First-principles data

According to HSE06 on r2SCAN+rVV10 geometries, GaN (wurtzite), Li content 8.33% and Ta content 8.33% of cation sites (zero stress, one Ga40Li4Ta4N48 SQS supercell, coherent switching path through the planar layered-hexagonal structure) (remark: not checked against measurements) has an energy barrier for polarization reversal of 273.0 meV per formula unit.
According to HSE06-D3(BJ)//r2SCAN+rVV10, the etch step (*O)2SiF2 + HF(g) + NH3(g) → (*O)SiF3 + *OH + NH3(g) (HF breaking the Si-O back bond, with NH3 as the proton's relay; once the site has reacted with 2 HF) on bare α-quartz SiO2(0001), closed by siloxane bridges (1.44 nm² cell) (remark: r2SCAN+rVV10 missed its lab check on barriers; a barrierless path may exist; a better way to the gas may need less; a higher saddle may lie on the way; the saddle covers only a later part of the step) has a ΔE_overall (maximum of later-state minus earlier-state energy, incl. desorption) of 1.03 eV.
According to DD-r2SCAN, a Ga-on-P antisite defect in 3C-gallium monophosphide (total magnetization (μB): 1 for q = -1, 0 for q = -2) has a (1-/2-) CTL above the VBM of 1.24 eV and a (1-/2-) CTL below the CBM of 1.12 eV.
According to r2SCAN with HSE06 band edges, Ta replacing Al in ordered AlSb0.125As0.875 (F-43m, #216) (ordered alloy, 16e, As×4 at 2.48 Å on average) (remark: spin-orbit coupling matters here, and is left out; less sure for a partly filled d or f shell) has a (2+/1+) CTL above the VBM of 0.30 eV, a (2+/1+) CTL below the CBM of 1.35 eV, a (1+/0) CTL above the VBM of 0.77 eV and a (1+/0) CTL below the CBM of 0.89 eV.
At the RPBE on rescaled r2SCAN geometries level, Cl at an interstitial site in Ti2AlC (titanium aluminum carbide) (P63/mmc, #194) (most stable position, Cl coordination: 2 Ti + 3 Al, Cl source: Cl2(g)) (remark: not checked against measurements) shows a solution energy without ZPE correction of 1.17 eV and a solution energy with zero-point vibrational energy (ZPVE) evaluated at the r2SCAN level of 1.21 eV.
At the TASK level, a vacant Si site near the interface of SiO2 on 4H-SiC(1-100) (distance to interface 2: 2.1 Å, within 4H-SiC, site coordination: 4 C) (remark: one site in one model; the same calculation in HSE06 missed its lab check) shows an E(-2/-3) − EV in terms of the 4H-SiC valence band edge of 2.81 eV.
At the DD-PBE0 on HSE06 geometries level, the complex formed by Cr at an interstitial site and substitutional Zn in diamond cubic elemental silicon (Fd-3m, #227) (charge +1, spin 3/2, about C3v symmetry, nucleus: Si with 4 Si at 2.35 to 2.36 Å, 4.7 Å from the atom with the most spin, mean of 3 alike) (remark: may be spin-contaminated; the isotropic part lacks core polarization) shows a Fermi-contact hyperfine coupling a for silicon-29 of -3.08 MHz and a ²⁹Si anisotropic HFCC A_aniso (A∥ = A_iso + 2A_aniso) of -0.16 MHz.
At the r2SCAN meta-GGA level, an O atom (bonded to 2 In and 1 Zn at 1.97 to 2.15 Å) in amorphous In-Ga-Zn oxide (In:Ga:Zn = 2:1:3) (defect-free, quenched sample 4) (remark: such values missed their lab check; a learned potential made the glass) shows a ¹⁷O quadrupolar coupling constant C_Q of 3.03 MHz and an asymmetry parameter η of the electric field gradient tensor of 0.71.
According to HSE06 hybrid DFT, the complex formed by W replacing Hf and Al replacing Hf in monoclinic hafnium(IV) oxide (charge 0, spin 1/2, about C1 symmetry, nucleus: O with 1 W at 2.16 Å, 2 Hf at 2.16 to 2.37 Å, 1 Al at 2.18 Å and 1 O at 2.47 Å, 2.16 Å from the atom with the most spin) has a ¹⁷O HFC principal value Aii (lowest in magnitude) of 2.75 MHz, a principal component of A(¹⁷O) with the second-largest magnitude of 6.28 MHz, a principal component of A(¹⁷O) with the largest absolute value of -7.39 MHz and a core-polarization contribution to the ¹⁷O isotropic hyperfine coupling constant of 0.81 MHz.
At the PBEsol ΔSCF on r2SCAN+rVV10 geometries level, a Cl atom (bonded to Zr of the surface; accepting 2 H bonds from O) of reacted SOCl2 (split into OS (on O and Zr), HCl (with H from the slab, on Zr) and Cl (on Zr)) on hydroxylated m-ZrO2(-111) at a bridging OH coverage of 4.5 nm⁻² (coverage 0.75 × 10¹⁴ cm⁻²) (remark: its lab check passed, but had no case like this; other products may be lower) shows a BE(Cl 2p3/2) relative to E_vac of the surface prior to adsorption (single-line experimental calibration) of 202.29 eV.
At the HSE06 hybrid DFT level, Ti on Ga's site with added H near the interface of amorphous Al2O3 on β-Ga2O3(-201) (2.3 Å into the β-Ga2O3 from interface 1) (remark: one site in one model; its depth differs with its charge) shows a net spin magnetic moment in charge state 0 of 0.00 Bohr magnetons.
According to LAK on r2SCAN geometries, an O atom (bonded to 2 Ga and 2 Zn; 3.04 Å from the defect) at interstitial H (charge -1; as H on metal; nearest metals Zn at 1.6 Å, Zn at 1.8 Å, Ga at 3.1 Å, Ga at 3.1 Å and Zn at 3.3 Å) in amorphous GaZnO_x (Ga/Zn = 1/1) (remark: such values missed their lab check; a learned potential made the glass; usually not the lowest form at this charge) has a ¹⁷O quadrupolar coupling constant C_Q of -2.77 MHz.